Simulation summary

According to r2SCAN+rVV10, CaSb2O6(10-11) (P-31m) covered by W2C(010) (Pbcn) (remark: this method failed a lab check: work of separation) has an ideal work of separation (W_sep) of 3.08 J/m^2.
At the r2SCAN+rVV10 level, Pb(001) bonded to W2C(101) (ζ-Fe2N type) shows a separation work of 1.94 J/m^2, a metal–substrate work of adhesion Wa (not exceeding 2σ_metal) of 0.933 J/m^2, a wetting angle θ of 0 degrees and an interfacial distance of 1.94 Å.
At the r2SCAN+rVV10 with HSE06 band edges level, the Ti(0001) (P6_3/mmc)/Ba2CaWO6(101) (I4/m) contact (remark: this method failed a lab check: a barrier's change between two metals on one substrate) shows a Schottky barrier height for electrons of 0.0422 eV and a Schottky barrier height for holes of 4.20 eV.
According to r2SCAN+rVV10, Fm-3m Al(111) on Fm-3m HfB12(100), fit 4 has an ideal work of separation (W_sep) of 2.60 J/m^2, a minimum atom–atom distance between film and substrate of 2.09 Å and an interfacial contact potential of -0.545 eV.
According to r2SCAN+rVV10 with HSE06 band edges, Cu(111) bonded to HfO2(210) (polar orthorhombic hafnia structure) has a Schottky barrier height for electrons of 2.65 eV.
According to r2SCAN+rVV10 with HSE06 band edges, P63/mmc Er(10-11) on F-43m BeSe(110) (remark: this method failed a lab check: a barrier's change between two metals on one substrate; 4f levels left out) has a Schottky barrier height for electrons of 1.07 eV and a Schottky barrier height for holes of 2.26 eV.
At the r2SCAN+rVV10 level, Fddd RuGa2(001) on F-43m GaAs(111)A, fit 2 shows an ideal work of separation (W_sep) of 1.56 J/m^2, a minimum atom–atom distance between film and substrate of 2.33 Å and an interface dipole potential step ΔV of -0.584 eV.
According to r2SCAN+rVV10 with HSE06 band edges, the Mo3Te4(10-11) (R-3)/AlInN2(010) (Pmc2_1) [wurtzite (10-10)] contact (remark: this method failed a lab check: a barrier's change between two metals on one substrate) has a Schottky barrier height for electrons of 1.15 eV and a Schottky barrier height for holes of 1.37 eV.
According to r2SCAN+rVV10 with HSE06 band edges, the MoB2(10-11) (R-3m)/Zn3Mo2O9(001) (P2_1/m) contact (remark: this method failed a lab check: a barrier's change between two metals on one substrate) has a Schottky barrier height for electrons of 1.29 eV and a Schottky barrier height for holes of 3.12 eV.
At the r2SCAN+rVV10 level, SiO2(10-10) (P3_221) covered by ZnF2(101) (P4_2/mnm) shows a minimum atom–atom distance between film and substrate of 1.63 Å.
According to r2SCAN+rVV10 with HSE06 band edges, Rh(001) bonded to NaTaO3(001) (orthorhombic perovskite type) has a Schottky barrier height for electrons of 0.886 eV.
At the r2SCAN with HSE06 band edges level, HfSiO4 with a Sb3Mo overlayer (remark: a learned potential made the glass; doubtful) shows a Schottky barrier height for holes of 4.32 eV.
At the r2SCAN+rVV10 level, LaYO3(100) (Pnma) covered by BaTe(100) (Fm-3m) shows an ideal work of separation (W_sep) of 0.667 J/m^2, a minimum atom–atom distance between film and substrate of 2.54 Å and an interface dipole potential step ΔV of -0.124 eV.
At the r2SCAN+rVV10 level, Pm-3m PbTiO3(100) on Pca21 PtGeSe(010) shows an ideal work of separation (W_sep) of 0.492 J/m^2, a minimum atom–atom distance between film and substrate of 2.78 Å and an interface dipole potential step ΔV of 0.139 eV.
According to r2SCAN+rVV10, P41212 TeO2(101) on R-3m RbSmSe2(10-14) has an ideal work of separation (W_sep) of 0.626 J/m^2, a minimum atom–atom distance between film and substrate of 2.40 Å and an interface dipole potential step ΔV of 0.255 eV.
According to r2SCAN+rVV10 with HSE06 band edges, Fm-3m KBr(110) on I-42d CuGaSe2(110) has a ΔEv (film relative to the substrate) of -2.81 eV and a ΔEc (film relative to the substrate) of 1.34 eV.